r²SCAN+SOC run on monoclinic GaIn2BiS6 (space group P21/m) finished: S (undoped, 900 K) = -386 μV/K